Relaxed structures from a DFT study of these cases:
- C on O's site with added H near the interface of amorphous Al2O3 on amorphous InGaZnO4
- C on O's site near the interface of amorphous Al2O3 on amorphous InGaZnO4

They can include metastable forms and reference structures, such as a clean host or a free molecule. Learned potentials proposed many of the starting structures, and made any amorphous part.

A periodic cell (Al52CGa20HIn20O157Zn20, charge +1), relaxed in HSE06:
271
Lattice="11 0 0 0 11 0 0 0 25.6374" pbc="T T T"
O 7.614 9.467 0.074
O 0.379 10.002 0.174
In 2.53 3.883 0.447
O 5.763 7.152 0.612
Zn 3.479 0.551 0.706
Zn 6.84 10.981 0.904
Ga 5.641 5.249 1.02
In 3.667 7.543 1.029
In 9.475 9.171 0.953
O 5.77 3.137 1.08
O 1.507 7.786 1.125
O 3.802 5.386 1.18
In 0.232 6.184 1.296
O 8.991 3.844 1.383
Zn 10.753 3.045 1.488
O 10.994 1.135 1.562
O 3.339 9.817 1.595
O 2.959 2.204 1.68
Zn 1.448 9.647 1.837
O 9.333 6.478 2.07
O 0.931 4.406 2.251
O 5.681 0.303 2.413
O 8.604 10.754 2.398
Ga 5.83 2.144 2.573
C 9.28 7.79 2.611
Zn 8.288 5.005 2.816
O 6.333 5.414 2.82
Ga 10.248 0.314 3.002
H 8.269 8.011 2.962
O 4.305 7.671 3.073
Ga 2.807 2.071 3.49
O 0.37 9.828 3.455
In 4.211 9.885 3.507
O 7.309 2.016 3.622
O 0.937 6.742 3.644
O 4.607 2.675 3.889
Zn 4.938 4.692 4.021
Ga 1.303 4.886 4.014
Ga 10.604 8.063 4.018
O 2.871 0.385 4.138
In 7.3 10.898 4.128
Zn 2.791 7.156 4.188
In 5.999 7.318 4.322
O 9.272 4.455 4.412
O 10.266 1.321 4.519
Zn 8.79 2.632 4.537
O 1.671 3.044 4.537
O 5.962 9.379 4.457
O 3.159 5.239 4.573
Zn 1.547 10.239 5.005
O 2.899 8.848 5.095
O 7.778 6.955 5.235
O 8.663 10.076 5.515
Ga 5.527 2.432 5.597
O 6.118 4.185 5.566
Zn 0.104 3.073 5.843
O 10.681 8.26 5.841
O 6.506 0.945 5.888
O 0.828 5 5.919
In 8.22 5.1 6.047
O 4.988 6.843 6.144
In 2.727 4.11 6.428
In 9.8 0.48 6.469
O 3.976 2.334 6.628
O 9.34 2.598 6.612
In 8.652 8.278 6.657
Zn 0.281 6.628 6.765
O 0.866 10.804 6.774
In 3.84 8.344 6.908
Zn 2.585 0.992 7.199
O 4.152 10.429 7.288
O 1.332 2.665 7.355
Zn 5.601 5.463 7.435
O 9.426 6.364 7.433
O 1.759 7.727 7.638
In 6.357 10.864 7.644
O 7.394 4.508 7.853
O 7.08 8.899 7.895
Ga 0.828 9.324 7.924
O 3.977 4.51 8.033
O 8.48 0.463 8.128
In 8.08 2.585 8.421
O 6.067 1.915 8.598
Ga 4.382 2.744 8.598
O 10.148 9.099 8.683
O 4.193 8.366 9.022
O 3.295 1.211 9.136
In 0.356 3.087 9.146
Zn 8.571 5.541 9.054
Ga 3.885 10.26 9.168
O 5.909 6.171 9.319
O 1.981 9.802 9.361
O 9.449 3.766 9.549
Zn 2.303 7.636 9.602
O 10.987 1.121 9.655
In 6.272 8.197 9.686
O 5.668 10.445 9.801
In 9.371 10.926 9.973
O 1.86 3.974 10.124
Ga 10.025 7.92 10.182
Zn 1.683 0.481 10.25
O 8.372 7.066 10.262
O 4.598 3.445 10.415
Ga 4.744 5.313 10.425
O 0.539 6.954 10.421
Zn 6.131 1.282 10.543
O 8.08 1.495 10.57
O 3.253 6.451 10.808
Ga 2.988 3.018 11.31
O 9.779 9.397 11.332
In 1.328 5.405 11.662
O 2.207 1.44 11.787
In 9.149 2.795 11.764
O 5.902 8.522 11.949
O 3.379 9.372 11.899
Zn 7.583 6.277 11.991
Ga 4.25 7.547 12.023
O 10.931 3.728 12.116
O 5.485 5.963 12.073
O 5.251 1.255 12.245
O 8.139 4.51 12.411
Zn 4.992 10.363 12.415
O 2.911 4.274 12.604
O 10.163 1.146 12.854
Ga 0.986 1.284 13.149
Ga 9.81 8.925 13.122
O 8.305 7.759 13.218
O 0.555 8.245 13.45
Ga 2.285 9.104 13.377
Zn 4.417 4.945 13.495
O 3.282 7.334 13.54
Ga 5.956 2.043 13.713
O 0.617 5.574 13.676
O 7.813 2.184 13.789
Ga 6.7 8.444 13.774
Al 10.992 3.973 13.876
O 5.91 3.84 14.05
O 1.521 10.741 13.967
Al 7.777 4.063 14.081
O 6.247 10.192 14.071
O 1.029 2.644 14.354
O 9.5 9.918 14.61
Al 0.659 6.949 14.684
In 9.304 1.04 14.827
O 9.492 3.855 14.84
O 7.487 5.573 15.056
O 3.11 9.213 15.131
O 5.763 7.607 15.225
O 5.33 1.445 15.384
O 4.163 5.693 15.392
Al 3.667 7.496 15.352
O 10.212 7.205 15.627
Al 1.95 10.412 15.71
Al 6.184 10.92 15.677
O 1.996 6.742 15.763
O 3.083 3.392 15.872
Al 5.861 5.664 15.862
Al 1.4 2.527 16.125
Al 2.502 5.04 16.138
Al 8.651 6.465 16.089
Al 9.84 8.945 16.065
O 7.824 0.276 16.233
O 2.232 0.993 16.318
O 10.539 1.867 16.417
Al 4.602 2.739 16.439
O 0.712 4.254 16.428
O 8.207 8.226 16.38
O 0.464 9.633 16.406
Al 9.862 3.563 16.686
O 5.764 4.072 16.807
O 5.542 9.744 16.804
Al 6.524 8.208 16.932
O 8.09 2.755 17.214
O 8.93 5.104 17.213
O 3.986 7.666 17.293
O 6.675 6.379 17.372
Al 7.313 4.256 17.631
O 2.718 10.134 17.686
Al 7.91 1.115 17.784
Al 4.2 9.309 17.848
O 4.282 1.875 17.928
O 2.611 5.213 17.896
O 1.532 2.513 18.119
Al 0.979 9.539 18.118
Al 2.618 1.011 18.16
Al 2.774 6.876 18.343
Al 1.14 4.301 18.491
O 10.274 3.453 18.551
O 1.386 7.902 18.576
O 10.199 9.042 18.592
O 6.496 0.502 18.672
Al 10.897 1.77 18.721
O 6.766 8.476 18.713
O 9.337 0.775 18.757
O 0.866 0.167 18.862
O 0.1 5.701 18.903
Al 7.223 6.765 19.134
O 7.473 4.664 19.341
Al 9.462 4.995 19.265
Al 10.701 7.386 19.29
O 8.944 6.779 19.367
Al 5.083 1.43 19.455
O 4.581 9.318 19.622
Al 9.503 10.269 19.66
Al 6.406 9.929 19.794
O 3.361 0.786 19.894
O 3.52 6.738 19.937
O 1.888 4.24 20.267
O 5.98 6.351 20.332
O 5.925 2.76 20.41
O 0.447 1.877 20.502
O 8.016 10.138 20.515
Al 0.985 0.165 20.742
Al 6.123 4.587 20.73
Al 4.886 7.731 20.717
O 2.041 9.7 20.824
O 5.589 0.289 20.913
O 9.738 4.669 21.029
Al 2.978 5.438 20.987
O 0.12 7.413 21.008
Al 3.739 10.346 20.984
O 10.45 10.348 21.093
Al 1.36 3.008 21.418
O 6.248 8.722 21.439
O 4.39 4.53 21.602
Al 6.5 1.637 21.718
Al 1.674 8.128 21.746
Al 0.153 5.725 21.822
O 3.677 8.325 21.959
O 1.938 6.302 22.104
Al 7.654 9.495 22.11
O 8.188 2.136 22.171
Al 8.746 3.886 22.249
O 7.159 4.728 22.246
O 2.743 2.387 22.392
O 1.034 0.389 22.56
O 0.627 4.027 22.602
O 3.874 10.887 22.793
Al 4.145 3.318 22.868
Al 10.655 10.17 22.858
O 9.121 8.994 22.96
O 5.58 2.276 23.113
O 7.078 10.988 23.081
Al 2.49 0.861 23.297
O 10.202 5.974 23.287
O 0.81 8.81 23.254
O 5.098 6.449 23.496
Al 6.63 5.738 23.615
Al 4.178 7.89 23.576
Al 8.388 1.173 23.697
Al 5.361 10.748 23.749
Al 9.446 7.43 23.789
O 9.239 3.724 23.976
O 9.927 0.419 24.106
O 7.703 7.082 24.135
Al 10.994 4.217 24.207
O 5.42 9.05 24.205
O 4.024 3.378 24.636
O 2.89 8.051 24.732
O 2.122 0.763 24.973
Al 5.593 2.462 25.011
Al 1.106 8.419 24.995
O 7.489 1.888 25.075
O 6.677 4.67 25.062
Al 6.639 8.141 25.124
O 0.365 2.716 25.217
O 5.19 0.685 25.258
O 1.029 5.178 25.29
O 10.381 7.692 25.262
Al 0.358 0.872 25.395
Ga 8.155 3.596 25.475

A periodic cell (Al52CGa20HIn20O157Zn20, charge +1), relaxed in HSE06:
271
Lattice="11 0 0 0 11 0 0 0 25.6374" pbc="T T T"
O 7.544 9.509 0.127
O 0.332 10.019 0.314
In 2.511 3.94 0.507
Zn 6.632 0.031 0.734
Zn 3.409 0.555 0.7
O 5.822 7.133 0.69
In 9.39 9.211 0.995
O 5.762 3.116 1.095
Ga 5.656 5.192 1.072
In 3.655 7.519 1.063
O 1.498 7.774 1.11
O 3.832 5.401 1.175
O 9.106 4.08 1.278
In 0.081 6.2 1.299
Zn 10.791 3.09 1.55
O 2.962 2.196 1.646
O 3.45 9.802 1.574
O 10.998 1.189 1.68
Zn 1.556 9.603 1.874
O 1.011 4.455 2.231
O 8.497 7.666 2.206
O 5.926 0.256 2.503
Ga 5.957 2.143 2.609
O 8.947 10.468 2.635
C 9.663 7.037 2.735
O 6.481 5.308 2.816
Zn 8.163 4.161 2.982
O 4.562 7.663 3.024
Ga 10.476 0.331 3.205
O 7.663 2.205 3.246
H 9.396 6.186 3.368
In 6.717 7.417 3.418
Ga 2.912 2.028 3.468
O 0.555 9.765 3.521
In 4.388 9.828 3.485
O 1.385 6.817 3.748
O 4.696 2.558 3.866
O 2.97 0.3 4.042
Ga 1.536 4.928 3.95
Ga 10.904 7.942 3.984
In 7.516 10.803 4.107
O 1.746 3.014 4.445
Zn 3.21 7.112 4.433
Zn 5.254 5.089 4.479
O 6.185 9.253 4.46
O 9.261 4.128 4.614
O 3.332 5.145 4.626
O 10.224 1.257 4.748
Zn 8.394 2.382 5.101
O 7.904 7.003 5.101
Zn 1.829 10.072 5.061
O 3.347 8.86 5.208
Zn 10.954 3.101 5.539
O 6.422 3.916 5.484
Ga 5.45 2.357 5.563
O 6.798 1.122 5.67
O 0.831 4.952 5.768
O 10.775 8.226 5.785
O 8.576 10.223 5.916
In 8.172 5.178 6.037
O 5.269 6.496 6.016
In 2.684 4.054 6.388
In 5.04 8.455 6.524
O 3.939 2.243 6.567
In 8.804 8.238 6.631
Zn 0.292 6.511 6.728
In 10.032 0.445 6.842
O 1.041 10.669 6.766
O 9.409 2.49 6.907
O 4.809 10.469 7.13
Zn 2.41 1.073 7.184
O 1.235 2.665 7.208
O 9.438 6.307 7.394
In 6.83 10.87 7.464
Zn 5.603 5.462 7.636
O 1.701 7.453 7.629
O 7.022 8.71 7.717
O 7.402 4.547 7.898
Ga 0.971 9.106 7.882
O 3.983 4.407 7.968
O 8.582 0.407 8.446
O 6.108 1.853 8.526
Ga 4.416 2.664 8.526
O 10.237 8.972 8.523
In 8.067 2.638 8.553
O 4.422 8.28 8.638
Ga 4.093 10.178 8.856
O 3.361 1.107 8.95
In 0.304 3.064 9.003
Zn 8.613 5.589 9.065
Zn 2.722 7.388 9.21
O 2.23 9.707 9.167
O 0.09 1.021 9.409
O 5.9 6.102 9.48
O 9.489 3.837 9.64
In 6.33 8.169 9.676
O 5.634 10.318 9.972
Zn 1.809 0.345 10.074
O 1.76 3.936 10.079
Ga 10.026 7.954 10.09
O 8.297 7.161 10.217
In 9.48 0.223 10.438
O 4.548 3.357 10.376
O 0.355 6.813 10.433
Zn 6.095 1.245 10.485
O 7.993 1.726 10.63
Ga 4.735 5.215 10.559
O 3.263 6.432 10.746
Ga 2.899 2.993 11.234
O 9.773 9.379 11.304
O 2.152 1.379 11.636
In 1.204 5.378 11.633
In 9.12 3.03 11.763
O 3.353 9.294 11.878
Zn 7.5 6.375 11.982
Ga 4.186 7.49 12.05
O 5.881 8.408 12.003
O 5.244 1.201 12.211
O 5.394 5.894 12.187
Zn 5.003 10.297 12.155
O 10.933 3.708 12.278
O 10.102 1.031 12.466
O 2.862 4.247 12.532
O 8.05 4.627 12.461
Ga 0.896 1.228 12.963
Ga 9.782 8.903 13.088
O 8.272 7.778 13.259
Ga 2.256 9.089 13.338
Zn 4.332 4.838 13.549
O 0.513 8.252 13.451
O 3.194 7.314 13.561
Ga 5.951 1.959 13.68
O 0.648 5.577 13.697
O 7.823 2.176 13.752
Ga 6.646 8.457 13.801
O 1.459 10.732 13.881
O 5.862 3.753 14.064
Al 0.03 3.99 14.078
Al 7.694 4.076 14.1
O 6.252 10.206 14.075
O 0.835 2.419 14.325
O 9.488 9.977 14.554
Al 0.637 6.966 14.675
In 9.269 1.066 14.806
O 9.395 3.844 14.857
O 7.406 5.575 15.092
O 3.036 9.219 15.13
O 5.704 7.611 15.261
O 5.309 1.437 15.381
O 4.09 5.686 15.396
Al 3.591 7.501 15.357
O 10.164 7.231 15.592
Al 1.859 10.425 15.627
Al 6.155 10.913 15.677
O 3.025 3.374 15.8
O 1.933 6.763 15.811
Al 5.783 5.716 15.892
Al 9.787 8.973 16.005
Al 1.348 2.491 16.069
O 0.631 4.229 16.073
Al 2.408 5.024 16.092
Al 8.612 6.485 16.06
O 7.796 0.301 16.239
O 2.173 0.969 16.306
Al 4.568 2.754 16.393
O 8.162 8.249 16.362
O 0.398 9.661 16.393
O 10.462 1.867 16.47
Al 9.777 3.577 16.677
O 5.698 4.105 16.817
O 5.499 9.753 16.819
Al 6.487 8.226 16.946
O 8.036 2.807 17.242
O 8.903 5.15 17.218
O 3.929 7.661 17.297
O 6.628 6.396 17.406
Al 7.255 4.323 17.63
O 2.671 10.148 17.724
Al 7.861 1.151 17.783
Al 4.14 9.31 17.841
O 4.231 1.905 17.897
O 2.474 5.187 17.859
Al 2.575 1.024 18.133
O 1.485 2.56 18.055
Al 0.931 9.564 18.104
Al 2.689 6.861 18.309
O 10.276 3.508 18.521
O 1.33 7.922 18.572
O 10.166 9.078 18.628
O 6.446 0.537 18.672
Al 10.844 1.785 18.656
Al 1.124 4.284 18.654
O 6.732 8.502 18.726
O 0.817 0.201 18.846
O 9.278 0.817 18.774
O 0.093 5.717 18.986
Al 7.191 6.794 19.156
Al 9.427 5.032 19.272
Al 10.67 7.426 19.322
Al 5.034 1.478 19.432
O 7.44 4.705 19.351
O 8.917 6.81 19.379
O 4.531 9.343 19.625
Al 9.45 10.306 19.669
Al 6.353 9.963 19.791
O 3.313 0.841 19.877
O 3.466 6.728 19.905
O 1.906 4.215 20.317
O 5.936 6.386 20.349
O 5.877 2.8 20.406
O 0.416 1.927 20.463
O 7.96 10.169 20.52
Al 0.93 0.205 20.728
Al 6.084 4.623 20.743
Al 4.822 7.76 20.703
O 5.531 0.329 20.912
O 2.004 9.746 20.852
O 9.701 4.694 21.041
Al 2.947 5.47 21.017
O 0.076 7.468 21.044
Al 3.695 10.412 20.958
O 10.398 10.393 21.103
O 6.18 8.76 21.45
Al 1.315 3.002 21.465
O 4.359 4.571 21.639
Al 6.451 1.675 21.714
Al 1.637 8.164 21.78
Al 0.096 5.768 21.857
O 3.62 8.29 21.971
O 1.879 6.319 22.112
Al 7.6 9.519 22.109
O 8.146 2.148 22.174
Al 8.707 3.898 22.247
O 7.126 4.752 22.254
O 2.706 2.4 22.429
O 0.969 0.457 22.544
O 0.579 4.048 22.623
O 3.818 10.894 22.785
Al 4.101 3.349 22.893
Al 10.611 10.21 22.867
O 9.067 9.031 22.96
O 7.03 0.009 23.09
O 5.545 2.312 23.117
Al 2.43 0.862 23.308
O 10.158 6.036 23.317
O 0.769 8.861 23.304
Al 6.599 5.746 23.638
O 5.071 6.467 23.576
Al 4.145 7.904 23.594
Al 8.358 1.183 23.703
Al 5.31 10.756 23.721
Al 9.392 7.484 23.806
O 9.221 3.727 23.959
O 9.886 0.412 24.149
O 7.663 7.101 24.15
Al 10.971 4.189 24.245
O 5.392 9.069 24.23
O 3.983 3.41 24.656
O 2.867 8.084 24.748
O 2.051 0.704 24.976
Al 5.566 2.529 25.011
Al 1.079 8.451 25.047
O 7.477 1.898 25.096
O 6.644 4.627 25.05
O 5.133 0.722 25.229
Al 6.608 8.143 25.155
O 0.313 2.694 25.254
O 0.964 5.192 25.315
O 10.268 7.798 25.315
Al 0.318 0.871 25.489
Ga 8.165 3.614 25.47

A periodic cell (Al52CGa20HIn20O157Zn20, net moment 1 μB), relaxed in HSE06:
271
Lattice="11 0 0 0 11 0 0 0 25.6374" pbc="T T T"
O 7.582 9.535 0.122
O 0.286 9.916 0.203
Ga 8.311 3.78 0.276
In 2.602 3.947 0.492
Zn 6.946 0.251 0.724
Zn 3.55 0.525 0.685
O 5.719 7.227 0.66
In 9.409 9.119 0.94
Ga 5.681 5.331 1.066
O 9.009 5.404 1.07
In 10.989 6.136 1.074
In 3.59 7.543 1.078
O 1.381 7.706 1.11
O 5.813 3.228 1.165
O 3.835 5.42 1.271
O 3.043 2.204 1.641
Zn 10.988 2.89 1.63
O 3.302 9.789 1.604
O 0.339 0.957 1.719
O 9.064 2.806 1.656
Zn 1.416 9.603 1.855
O 0.913 4.499 2.171
O 5.74 0.299 2.32
O 8.712 10.702 2.442
Ga 5.758 2.118 2.567
C 9.363 7.767 2.622
O 6.368 5.543 2.868
Zn 8.378 5.508 2.905
H 8.295 7.703 2.854
Ga 10.33 0.269 3.083
O 4.289 7.686 3.102
Ga 2.817 2.027 3.442
O 0.386 9.739 3.523
In 4.251 9.877 3.482
Zn 8.837 2.774 3.58
O 1.024 6.739 3.735
O 7.105 2.056 3.829
O 4.566 2.683 3.89
Zn 4.974 4.679 4.003
Ga 1.329 4.891 3.965
Ga 10.672 7.971 4.044
O 2.894 0.358 4.138
In 7.365 10.91 4.156
O 1.591 3.013 4.342
O 9.254 4.499 4.317
Zn 2.85 7.13 4.283
In 5.988 7.327 4.363
O 6.018 9.385 4.403
O 10.096 1.437 4.495
O 3.184 5.183 4.565
Zn 1.592 10.194 5.041
O 2.957 8.844 5.143
O 7.806 6.906 5.198
Ga 5.682 2.403 5.512
O 8.738 10.061 5.523
O 6.145 4.208 5.555
Zn 0.112 2.965 5.687
O 0.839 4.914 5.889
O 10.655 8.149 5.853
O 6.553 0.875 5.957
In 8.225 5.008 6.02
O 4.976 6.829 6.156
In 2.772 4.047 6.381
In 9.754 0.538 6.507
O 4.112 2.324 6.59
In 8.659 8.241 6.662
O 0.814 10.754 6.744
Zn 0.278 6.527 6.769
O 9.707 2.604 7.043
In 3.823 8.304 6.969
Zn 2.715 0.942 7.128
O 1.472 2.549 7.194
O 4.136 10.397 7.321
Zn 5.605 5.406 7.41
O 9.408 6.286 7.426
O 1.732 7.687 7.645
In 6.343 10.83 7.698
O 7.402 4.434 7.836
O 7.044 8.837 7.861
Ga 0.788 9.292 7.901
O 3.961 4.495 8.017
O 8.422 0.425 8.169
In 8.072 2.557 8.531
Ga 4.392 2.722 8.564
O 6.061 1.893 8.663
O 10.106 9.054 8.66
In 0.232 3.028 8.825
O 3.308 1.179 9.123
Zn 8.548 5.506 9.056
O 4.178 8.343 9.064
Ga 3.861 10.233 9.215
O 5.886 6.126 9.295
O 1.943 9.774 9.347
O 10.939 1.107 9.566
Zn 2.234 7.624 9.619
O 9.431 3.787 9.656
In 6.27 8.149 9.677
O 5.668 10.404 9.823
O 1.652 3.904 10.03
In 9.345 10.933 10.008
Zn 1.639 0.512 10.146
Ga 9.968 7.91 10.169
O 8.31 7.061 10.25
O 4.503 3.439 10.382
Ga 4.679 5.298 10.386
O 0.469 6.936 10.422
Zn 6.114 1.262 10.571
O 8.069 1.51 10.609
O 3.197 6.432 10.789
Ga 2.853 3.024 11.197
O 9.731 9.381 11.326
In 1.186 5.333 11.62
O 2.163 1.418 11.719
In 9.187 2.849 11.751
O 3.373 9.367 11.863
O 5.428 5.938 12.045
Zn 7.53 6.276 11.992
Ga 4.212 7.521 12.001
O 5.883 8.489 11.97
O 5.238 1.229 12.259
O 10.934 3.707 12.277
O 8.105 4.522 12.411
Zn 4.989 10.338 12.411
O 2.836 4.26 12.526
O 10.125 1.095 12.804
Ga 0.947 1.276 13.077
Ga 9.789 8.944 13.127
O 8.293 7.763 13.231
O 0.54 8.289 13.443
Ga 2.284 9.123 13.353
Zn 4.346 4.896 13.453
O 3.259 7.367 13.536
Ga 5.935 2.044 13.709
O 0.603 5.623 13.664
O 7.786 2.19 13.795
Ga 6.683 8.447 13.777
O 1.539 10.761 13.936
O 5.872 3.846 14.042
Al 0.062 4.008 14.062
Al 7.754 4.062 14.075
O 6.245 10.195 14.083
O 1.017 2.549 14.349
O 9.49 9.943 14.617
Al 0.655 6.992 14.67
In 9.306 1.073 14.801
O 9.447 3.826 14.854
O 7.475 5.584 15.053
O 3.12 9.243 15.126
O 5.748 7.614 15.234
Al 3.65 7.519 15.344
O 5.321 1.457 15.392
O 4.133 5.71 15.362
O 10.208 7.245 15.625
Al 1.958 10.45 15.674
Al 6.189 10.939 15.683
Al 5.836 5.695 15.834
O 1.981 6.788 15.769
O 3.085 3.419 15.852
Al 1.418 2.54 16.096
O 0.678 4.28 16.121
Al 2.46 5.063 16.104
Al 8.644 6.501 16.067
Al 9.84 8.98 16.076
O 7.826 0.328 16.23
O 2.254 1.014 16.324
Al 4.606 2.773 16.427
O 8.197 8.254 16.38
O 0.478 9.671 16.386
O 10.537 1.885 16.465
Al 9.836 3.588 16.669
O 5.755 4.111 16.79
O 5.542 9.759 16.808
Al 6.518 8.223 16.94
O 8.085 2.822 17.25
O 8.938 5.155 17.208
O 3.97 7.677 17.304
O 6.663 6.397 17.371
Al 7.291 4.334 17.628
O 2.738 10.176 17.705
Al 7.906 1.167 17.78
O 4.304 1.947 17.941
O 2.532 5.226 17.873
Al 4.199 9.323 17.854
O 1.547 2.592 18.069
Al 0.995 9.593 18.094
Al 2.643 1.069 18.153
Al 2.74 6.891 18.34
O 10.33 3.526 18.498
Al 10.896 1.804 18.64
Al 1.154 4.319 18.633
O 1.383 7.961 18.58
O 10.197 9.105 18.565
O 6.495 0.551 18.654
O 6.737 8.501 18.723
O 0.878 0.219 18.831
O 9.334 0.826 18.752
O 0.125 5.763 18.898
Al 9.464 5.061 19.204
Al 7.21 6.791 19.152
O 7.466 4.757 19.337
O 8.947 6.845 19.331
Al 10.698 7.451 19.28
Al 5.127 1.526 19.478
O 4.559 9.365 19.638
Al 9.493 10.32 19.653
Al 6.389 9.981 19.794
O 3.344 0.905 19.895
O 3.476 6.754 19.947
O 1.883 4.259 20.344
O 0.461 1.93 20.44
O 5.964 6.404 20.366
O 5.991 2.819 20.463
O 8.005 10.188 20.502
Al 0.989 0.218 20.714
Al 4.858 7.782 20.739
Al 6.162 4.64 20.796
O 2.079 9.774 20.848
O 5.578 0.371 20.883
O 9.776 4.707 20.926
Al 3.766 10.49 20.947
O 0.108 7.489 21.007
Al 2.959 5.488 21.053
O 10.458 10.394 21.079
Al 1.313 3.008 21.469
O 6.21 8.806 21.456
O 4.384 4.59 21.642
Al 6.604 1.679 21.819
Al 0.064 5.781 21.787
Al 1.673 8.185 21.76
O 3.623 8.244 22.006
O 1.827 6.29 22.143
Al 7.604 9.638 22.13
O 8.268 2.361 22.253
O 7.193 4.863 22.314
Al 8.886 4.217 22.384
O 1.01 0.5 22.527
O 2.703 2.475 22.505
O 0.433 3.974 22.622
O 3.877 10.948 22.755
Al 4.157 3.381 22.916
Al 10.626 10.261 22.86
O 7.006 0.126 23.004
O 9.078 9.088 22.966
O 5.618 2.403 23.134
O 9.773 5.93 23.051
O 0.803 8.896 23.249
Al 2.48 0.868 23.305
O 5.05 6.458 23.628
Al 4.155 7.918 23.632
Al 6.601 5.778 23.718
Al 9.298 7.465 23.713
Al 5.364 10.844 23.732
Al 8.69 1.721 23.865
O 9.995 0.537 24.172
O 9.322 3.556 24.207
O 7.603 7.187 24.18
O 5.361 9.138 24.232
Al 0.117 3.905 24.313
O 4.075 3.486 24.682
O 2.843 8.052 24.768
O 2.154 0.548 24.963
Al 5.705 2.622 25.031
Al 1.062 8.408 24.976
O 6.728 4.66 25.134
O 10.337 7.644 25.131
O 5.197 0.811 25.223
O 7.511 1.981 25.19
O 1.032 5.104 25.189
Al 6.566 8.242 25.176
O 0.566 2.562 25.341
Al 0.444 0.744 25.492
